Calculated properties

Calculations on an O vacancy with added 2 H near the interface of HfO2 on Si(001) (6.5 Å into the amorphous HfO2 from interface 1, the upper (001) face of Si against HfO2) with HSE06 (remark: one site in one model; a lower structure may be missing; not checked against measurements) yield a binding energy (positive if bound) relative to 2 separate atoms of interstitial H 6.9 Å into the amorphous HfO2 (Fermi level at the VBM of Si) of -0.53 eV and a binding energy (positive if bound) relative to 2 separate atoms of interstitial H 6.9 Å into the amorphous HfO2 (Fermi level at mid-gap of Si) of 0.60 eV.